r²SCAN+rVV10 gives Mg substituting for Ti in TiIrCoSi (space group F-43m) (12.5% Mg) (remark: not the ground state) a total spin magnetic moment of the cell of 14 μB and a maximum spin magnetic moment on a single atom of 1.547 μB.
HSE06 predicts that the cobalt gallium germanide Co2GaGe (space group Fm-3m, no. 225) has a computed band gap of 0.00 eV.
r2SCAN gives the (100) surface plane of Fe-Ni-Al compound FeNi4Al (space group C2/m, no. 12) (d_slab = 7.6 Å) (remark: doubtful: it includes the strain energy of another functional's geometry) a specific surface energy of 2.42 J/m^2.
r2SCAN gives a neutral Se vacancy (site 2 of 2) in Cu5AsSe6 (space group C2/m, no. 12) (supercell size: 36 atoms) a N(E) within ~0.4 eV of EF of 0.446 states/eV per atom.
PBEsol gives Ta3CrC4 (space group P4/mmm) a N(E) within ~0.4 eV of EF of 0.437 states/eV per atom, a spin polarisation in the vicinity of the Fermi level of 20.52 % and a maximum spin magnetic moment on a single atom of 1.692 μB.
PBEsol predicts that the (110) surface plane of calcium lanthanum germanide Ca3LaGe2 (space group Pmc2_1, no. 26) (d_slab = 12.7 Å) has a specific surface energy of 0.95 J/m^2.
r2SCAN predicts that a neutral Ru-on-Al antisite in Ru-Co-Al compound RuCoAl (space group F-43m, no. 216) (supercell size: 24 atoms) has a N(E) within ~0.4 eV of EF of 0.621 states/eV per atom, a spin polarisation in the vicinity of the Fermi level of -26.09 %, a total spin magnetic moment of the cell of 21.6 μB and a maximum spin magnetic moment on a single atom of 2.130 μB.
r2SCAN gives a neutral Ru vacancy (site 4 of 4) in Nb-Ru-Ir compound Nb3Ru7Ir2 (space group P-4m2, no. 115) (supercell size: 48 atoms) a N(E) within ~0.4 eV of EF of 0.936 states/eV per atom.
BEEF-vdW predicts that a vanadium dopant on a Mn site in Mn-Ir-Co compound MnIr2Co (space group P4/mmm, no. 123) (on 1 of 8 sublattice sites) (remark: doubtful) has a N(E) within ~0.4 eV of EF of 1.162 states/eV per atom, a spin polarisation in the vicinity of the Fermi level of 43.84 %, a total spin magnetic moment of the cell of 13.92 μB and a maximum spin magnetic moment on a single atom of 2.992 μB.
PBEsol gives the (11-20) surface of NaGdSe2 (space group R-3m) (4.1 Å film) a specific surface energy of 0.62 J/m^2.
PBEsol gives SrPbCa2Zn2S6 (space group Amm2) an average electron effective mass of 0.43 m0.
r2SCAN predicts that a neutral Mg vacancy (next to 12 Mg) in Mg-Al compound Mg7Al (space group I4/mmm, no. 139) (40-atom simulation cell, Al-rich chemical potentials) (remark: doubtful) has a formation energy E_f of 0.81 eV.
LAK gives neutral interstitial N in Ta-V-Co compound Ta2V3Co (space group R-3m, no. 166) (24-atom supercell, elemental reference states) (remark: doubtful: it includes the strain energy of another functional's geometry) a formation energy E_f of -0.32 eV.
PET-OMat-S (machine-learned potential) predicts that the molybdenum manganese gallium carbide MoMnGaC (space group P-3m1, no. 164) has an atomic volume of 12.3 Å^3/atom.
vdW-DF2 gives the (110) surface of IrCoGe2 (space group P4/mmm) (4.1 Å film) a net magnetization of 0.23 μ_B/atom.
SevenNet-l3i5 (machine-learned potential) gives Y6Lu2O (space group Fm-3m) an arithmetic mean of the Voigt and Reuss shear moduli of 10.08 GPa, a VRH Young's modulus of 28.27 GPa, a C11 of 59.44 GPa, a C12 of 42.48 GPa, a C44 of 11.31 GPa and a largest normal-mode wavenumber at the simulation cell's Brillouin-zone center of 375.7 1/cm.
HSE06 gives Cd4Al6O12Te (space group I-43m, no. 217) a computed largest Eg near the Fermi energy of 3.870 eV and a computed energy gap between occupied and unoccupied states of 3.870 eV.
MACE-MPA-0 (machine-learned potential) gives InB4N4P (space group R3m, no. 160) (remark: doubtful: it relaxed to a cell whose proportions differ from the given one's by over 8%) a K0 of 189 GPa.
HSEsol gives the (11-20) surface plane of CdIn4Sb4S (space group R3m, no. 160) (d_slab = 4.5 Å) an IP of 5.31 eV.
HSE06 gives CaSbF6 (space group R-3, no. 148) (remark: doubtful: the cells may differ in a second way, such as a distortion that only some of them made, so their differences needn't come from the stated change) a N(E) within ~0.2 eV of EF of 0.560 states/eV per atom.
r2SCAN gives an Ag dopant on a Si site in ThSi2-type yttrium disilicide (12.5% Ag doping) a N(E) within ~0.4 eV of EF of 0.312 states/eV per atom.
r²SCAN+D3(BJ) gives the silver lead iodide AgPbI3 (space group Cmc2_1, no. 36) a ΔHf of -0.75 eV per atom.
HSE06 predicts that the Sc-Au-In compound Sc3AuIn2 (space group P4/mmm, no. 123) has a N(E) within ~0.2 eV of EF of 0.506 states/eV per atom.
HSE06 predicts that the (100) surface plane of ordered BeSn0.5Ge0.5P2 (space group I-4, no. 82) (d_slab = 5.3 Å) (remark: doubtful: the cells may differ in a second way, such as a distortion that only some of them made, so their differences needn't come from the stated change) has a computed min. direct gap of 1.024 eV.